| compound | symmetry | system | functional | remark | result |
|---|---|---|---|---|---|
| ZnSe1−xSx (x = 0.745) | F-43m | chemically disordered alloy | r2SCAN | - | average Zn–Se bond length 2.43 angstrom; average Zn–S bond length 2.34 angstrom |
| CoxZn1−xPtF6 (x = 0.75) | R-3 | chemically disordered alloy | r2SCAN+U | - | average Co–F bond length 2.02 angstrom; average Zn–F bond length 2.02 angstrom |
| GexRu1−xTe (x = 0.867) | R3m | chemically disordered alloy | r2SCAN+rVV10 | - | average Ge–Te bond length 2.99 angstrom; average Ru–Te bond length 2.75 angstrom |
| AgAlxGa1−xSe2 (x = 0.25) | I-42d | chemically disordered alloy | r2SCAN | - | average Al–Se bond length 2.40 angstrom; average Ga–Se bond length 2.42 angstrom |
| HgSe1−xTex (x = 0.762) | P3_221 | chemically disordered alloy | r2SCAN+rVV10 | - | average Hg–Se bond length 2.56 angstrom; average Hg–Te bond length 2.71 angstrom |
| Sc0.5Y0.5VO4 | I41/amd | random alloy | r2SCAN | - | average Sc–O bond length 2.27 angstrom; average Y–O bond length 2.35 angstrom |
| In0.75Sc1.25O3 | Ia-3 | random alloy | r2SCAN | - | average In–O bond length 2.18 angstrom; average Sc–O bond length 2.13 angstrom |
| Sr(Rh1−xIrx)2 (x = 0.25) | Fd-3m | chemically disordered alloy | r2SCAN | - | mean nearest-neighbour Rh–Rh distance 2.73 angstrom; average Rh–Ir bond length 2.71 angstrom; mean nearest-neighbour Ir–Ir distance 2.69 angstrom |
| Sr3Al2Sn1.5Si0.5 | Immm | random alloy | r2SCAN | - | average Al–Sn bond length 2.72 angstrom; average Al–Si bond length 2.53 angstrom |
| BaxPb1−xTiO3 (x = 0.762) | P4mm | chemically disordered alloy | r2SCAN | - | average Ba–O bond length 2.85 angstrom; average Pb–O bond length 2.86 angstrom |
| V0.5Nb0.5Pt2 | Immm | random alloy | r2SCAN | - | mean nearest-neighbour V–V distance 2.64 angstrom; average V–Nb bond length 2.78 angstrom; average V–Pt bond length 2.77 angstrom; mean nearest-neighbour Nb–Nb distance 2.92 angstrom; average Nb–Pt bond length 2.78 angstrom |
| Ru0.25Co0.75Si | P213 | random alloy | r2SCAN | Its Co was calculated without spin, though such an ion may have a moment. In our three tests the state with spin was the lower, so these values may be a wrong state's | mean nearest-neighbour Ru–Ru distance 2.82 angstrom; average Ru–Co bond length 2.77 angstrom; average Ru–Si bond length 2.45 angstrom; mean nearest-neighbour Co–Co distance 2.73 angstrom; average Co–Si bond length 2.39 angstrom |
| InxY1−xTe (x = 0.233) | Fm-3m | chemically disordered alloy | r2SCAN+rVV10 | - | average In–Te bond length 3.19 angstrom; average Y–Te bond length 3.10 angstrom |
| Cu2Cd0.875Zn0.125GeS4 | Pmn2_1 | chemically disordered alloy | r2SCAN | - | average Cd–S bond length 2.54 angstrom; average Zn–S bond length 2.38 angstrom |
| GaSb0.244P0.756 | F-43m | random alloy | r2SCAN+rVV10 | - | average Ga–Sb bond length 2.58 angstrom; average Ga–P bond length 2.38 angstrom |
| Pd1−xRhx (x = 0.508) | Fm-3m | chemically disordered alloy | r2SCAN | - | mean nearest-neighbour Pd–Pd distance 2.74 angstrom; average Pd–Rh bond length 2.74 angstrom; mean nearest-neighbour Rh–Rh distance 2.70 angstrom |